compound; space group; system; method; remark; result
5-layer stack of BN in Ab Bc Ab Bc Ca stacking; -; sites labeled bottom to top, uppercase for anions and lowercase for cations; rev-vdW-DF2; "not checked against measurements; this method probably binds layers somewhat too strongly"; interlayer binding energy (per interface) 21.32 meV/Å²
TiN(111) terminated by a full NH layer at the next N lattice sites; -; reaction N-H* + SiH3(NiPr2) → N-SiH3* + HNiPr2 (first ligand exchange), 0.93 nm² supercell; RPBE//r²SCAN+rVV10; not checked against measurements; "adsorption energy before reaction (negative if bound) 0.52 eV; reaction energy (from the separated reactants to the separated products) -0.52 eV; reaction energy (from the separated reactants to the adsorbed products, before desorption) 0.05 eV; desorption energy of the gaseous product -0.57 eV"
the aqueous cleavage of the In-N bond of In(OH)2(H2O)-NHIn(OH)2(H2O) (a cluster model of InN) by OH⁻; -; 3 further explicit waters, etchant at 1 mol/L, hydrolysis; PBE0-D3(BJ)/SMD//B3LYP-D4; "this method missed its lab check; the change with temperature is unreliable; the metal has fewer neighbors than in many solids, so may react far more easily than its film; the metal may hold too few waters; ωB97M-V's barriers on metals are below measured ones; forms with a further bridge, which can be much lower, were left out"; log10 of the Eyring rate per bond in s⁻¹ (80 °C, 1 mol/L of etchant) 3.7
hexagonal tantalum diboride (TaB2); P6/mmm; Cd diffusion via vacancies, substitutional on the Ta site, paired with V_Ta; DFT (r2SCAN); a structure wasn't relaxed in its final electronic state; "Bader charge of Cd (at the transition state) 0.60 e; magnetic moment of Cd (at the transition state) 0.05 μB; relaxation volume (at the transition state) 7.9 Å³; shortest Cd-B distance (at the transition state) 2.31 Å; shortest Cd-Ta distance (at the transition state) 2.62 Å"
clean (110) surface of tungsten; -; "band of the W-O stretch of O bonded to Mo and three W (mixed with the Mo-O stretch of O bonded to Mo and three W; the 2nd highest in wavenumber of 3 such; 2 modes per cell) at the reacting site after the step MoO2Cl* → MoO2* + Cl* (earlier: MoO2Cl2 dissociates at its bond to Cl), 1.1 nm² surface cell"; rev-vdW-DF2; "such values missed their lab check in r2SCAN+rVV10; other bonds also changed, which the equation doesn't show; the product may have lower forms"; harmonic wavenumber (intensity-weighted mean) 388 cm-1
bare (0001) face of beta-Si3N4; -; Cl atom (bonded to N of the surface) of reacted ClF3 (split into Cl (on N) and 3 × F (on Si)), surface coverage 0.67 nm⁻²; r²SCAN on r²SCAN+rVV10 geometries; "the surface is metastable, as it has a lower form; other products may be lower; less sure, as electrons probably drifted into a level that the hole pulls down"; "Bader charge of Cl (with the core hole, counting its charge) 0.40 e; adsorbate's gain of Bader electrons with the core hole (which overstates the charge transfer) 0.61"
one Na adatom on unpassivated Si(100) with buckled Si–Si dimers in a p(2×2) arrangement; -; -; r²SCAN+rVV10; probably depends on the cell's size; "distance to the nearest Si atom (at its lowest site) 3.14 Å; height above the clean surface's outermost atom (at its lowest site) 0.99 Å; Bader charge (at its lowest site) 0.87 e; magnitude of its Hirshfeld spin moment (at its lowest site) 0.00 μB"
α-cristobalite SiO2(101) surface with 4.9 single silanol groups per nm²; -; "band of the O-C stretch of CH bonded to two C and O (mixed with the rock of CH3 bonded to C; the higher in wavenumber of 2 such; one mode per cell) at the reacting site after the step O-SiMe3* + [AlMe2(OiPr)]2 → O-Al2Me3(OiPr)2* + SiMe4 (earlier: SiMe3(NMe2) binds at O-H and loses NMe2 as HNMe2), 1.6 nm² surface cell"; rev-vdW-DF2; "such values missed their lab check in r2SCAN+rVV10; the product may have lower forms"; harmonic wavenumber 980 cm-1
reaction Mo((CH3)3CN)2(N(CH3)2)2* + O* → Mo((CH3)3CN)2(CH3NCH2)(N(CH3)2)* + OH* on Mo(321) precovered with 7.8 O per nm²; -; supercell area of 1.67 nm²; r²SCAN+rVV10//rev-vdW-DF2; "the same calculation in rev-vdW-DF2 missed its lab check on clean surfaces' barriers; the layer rearranges into a higher form than its reference, and a lower one may exist; it may split as it lands"; activation barrier from the separately adsorbed reactants 2.01 eV
Ge(100)-(2×1), with one Cl on each dimer atom, after adsorbing 6.3 O per nm²; -; reaction O(g) → O(surface), 1.28 nm² cell; rev-vdW-DF2//r²SCAN+rVV10; "r2SCAN+rVV10 missed its lab check on metals; a rebuilt layer, which a real surface needn't reach"; mean reaction energy (from zero up to this coverage) -5.47 eV
Ga-Zn-O in the amorphous phase (Ga:Zn at. ratio 2:1); -; "O atom (bonded to 2 Ga and 1 Zn; 2.66 Å from the defect) at an O vacancy with one H 3.6 Å away (charge -1; as H on metal; the missing O was bonded to 2 Ga and 1 Zn; the metals nearest to the vacant site are Ga at 1.5 Å, Ga at 1.6 Å, Zn at 2.1 Å, Ga at 3.2 Å and Ga at 3.2 Å)"; LAK on r²SCAN geometries; "such values missed their lab check; a learned potential made the glass; metals trap two of the electrons; includes a lasting rearrangement of the glass"; quadrupole coupling C_Q of ¹⁷O 4.18 MHz
added oxygen atom in amorphous Ti38B25N37; -; in one cell, at the highest saddle of the easiest endless path, with nearby atoms B 1.49, B 1.69, B 1.73, Ti 2.04, Ti 2.61 Å away; DFT (r2SCAN); a learned potential made the glass; "Bader charge of O -1.56 e; rough partial volume of O 8.1 Å³; change in the cell's magnetic moment on adding O 1.22 μB; largest displacement of a host atom (one of B) 0.44 Å"
α-aluminum oxide; R-3c; Ca–H defect pair (Ca_Al–H_i), charge +2, spin 1, about C1 symmetry, nucleus: O with 4 Al at 1.87 to 2.19 Å and 1 O at 2.15 Å, with the most spin; hybrid DFT (HSE06); -; "isotropic ¹⁷O hyperfine coupling a -28.5 MHz; axial ¹⁷O hyperfine coupling b (A∥ = a + 2b) -43.2 MHz; quadrupole coupling eQVzz/h of ¹⁷O -9.13 MHz; field-gradient asymmetry η 0.36; net spin on the atom (in its Voronoi cell) 0.528 electrons; net s spin on the atom (in its PAW sphere) 0.011 electrons"
N_O defect near the interface between amorphous Al2O3 and the amorphous InGa3Zn2O8 beneath it; -; layer: amorphous Al2O3, distance from interface 1: 1.8 Å, bonded atoms: 2 Al + 1 Ga; TASK; "one site in one model; the glass itself may hold the carrier; the same calculation in HSE06 missed its lab check"; transition level above valence band of amorphous InGa3Zn2O8 (+1/0) 0.58 eV
4H-silicon carbide; P63mc; S–H defect pair (S_C–H_i), 4H polytype, charge +1, on the C site with 4 Si at 1.89 Å, atom: C with 4 Si at 1.85 to 1.90 Å, 3.1 Å from the defect; HSE06 ΔSCF on r²SCAN geometries; such values missed their lab check; "core-level C 1s binding-energy shift (relative to the same site in the perfect crystal) 0.57 eV; core-level C 1s binding-energy shift (relative to the mean over C's sites in the perfect crystal) 0.55 eV"
the reaction Al(C2H5)2(EtCp)* → Al(C2H5)(EtCp)* + C2H5* on Al-terminated Ni2Al3(10-11); -; -; r²SCAN+rVV10//rev-vdW-DF2; "the same calculation in rev-vdW-DF2 missed its lab check; an adsorbate's ring lies on the surface, and has nearly left its metal"; activation barrier from the adsorbed reactant 0.83 eV
CH3OH* → CH3O* + H* on Ru(10-15) with 2.2 trimethylenemethane units per nm² preadsorbed; -; 1.35 nm² cell, tmm: trimethylenemethane; harmonic transition-state theory on optB88-vdW//rev-vdW-DF2; "the same calculation in rev-vdW-DF2 missed its lab check on clean surfaces' barriers; the layer rearranges into a lower form than its reference; the layer has a lower arrangement that the search missed; counts from the reactant's rearranged layer; the top may be too high, as its layer is in a higher form than the reactant's; the search may have missed a lower arrangement of the layer"; "log10 of the forward rate constant in s⁻¹ (200 °C) 9.6; log10 of the forward rate constant in s⁻¹ (300 °C) 10.1; log10 of the forward rate constant in s⁻¹ (400 °C) 10.6; log10 of the backward rate constant in s⁻¹ (300 °C, per site at unit coverages) 1.9"
hexagonal La2O3(0001), originally bare, with an adsorbed HCl density of 11.6 nm⁻²; -; 1.20 nm² supercell; r²SCAN+rVV10; "a rebuilt layer, which a real surface needn't reach; from a provisional projection"; "mean ICOHP of the intact back bonds to La before the modification (lifted surface O bonded to 1 H of the added atoms) -3.24 eV; mean ICOHP of the intact back bonds to La after the modification (lifted surface O bonded to 1 H of the added atoms) -2.89 eV"
amorphous InGaZnO4 with 6.9 OH groups/nm²; -; "surface O atom (bonded to Ga and Zn, and to Ta of the adsorbate; 0.9 Å below the adsorbate-free surface's top heavy atom) beside the adsorbed product of the step O-Ta(NtBu)(NEt2)2* + H2O → O-Ta(NtBu)(NEt2)(OH)* + HNEt2 (earlier: Ta(NtBu)(NEt2)3 binds at O-H and loses NEt2 as HNEt2), surface coverage 0.86 nm⁻²"; r²SCAN on r²SCAN+rVV10 geometries; "one small patch, and a learned potential made the glass; the surface is metastable, as it has a lower form; the product may have lower forms"; "Bader charge of O (ground state) -1.26 e; Bader charge of O (with the core hole, counting its charge) -0.77 e"
interstitial In near the interface of amorphous SiO2 on amorphous InGaZnO4 (model 2); -; within amorphous SiO2, 0.6 Å off interface 1, attached to 6 O in charge state q = +3, to 6 O in charge state q = +1; TASK; "one site in one model; includes a wider rearrangement of the stack; not converged with the cell's size; the same calculation in HSE06 missed its lab check"; transition level above valence band of amorphous InGaZnO4 (+3/+1) 1.71 eV
interstitial O near the interface of amorphous HfO2 on amorphous InGa3Zn2O8; -; 0.1 Å into the amorphous HfO2 from interface 2, bonded to 1 In + 2 O at charge +2, bonded to 2 Ga + 1 In + 1 Zn at charge -2; HISS; "one site in one model; the defect moves or rebonds away from this site; the same calculation in HSE06 missed its lab check"; effective correlation energy U (charge -1) -1.53 eV
a single Ta adatom at a close-packed step of V(110); -; -; r²SCAN+rVV10; "this method missed its lab check on metal adatoms; the adatom is metastable, as it's lower once it enters or rearranges the surface"; adsorption energy at the step's foot, from the free atom (negative if bound) -7.485 eV
hydroxylated monoclinic HfO2(-111) slab carrying 2.3 bridging and 2.3 terminal OH groups per square nanometer; -; band of the O-H stretch of hydrogen-bonded OH bonded to two Hf (2 modes per cell) at the reacting site before the step O-H* + SiCl4 → O-SiCl3* + HCl, 1.3 nm² surface cell; r²SCAN+rVV10; such values missed their lab check in r2SCAN+rVV10; "harmonic wavenumber (intensity-weighted mean) 3110 cm-1; harmonic wavenumber with D in place of H 2269 cm-1"
zinc-blende gallium(III) arsenide; F-43m; Si–vacancy defect pair (SiAs–VGa), spin magnetic moments of 1 and 0 μB in charge states -1 and -2, respectively; DD-r²SCAN; "one charge is never the lowest (negative U); from an extrapolated curve; such barriers missed their lab check, and real ones can be far lower"; classical capture barrier from the configuration-coordinate curves (hole capture at charge -2) 0.58 eV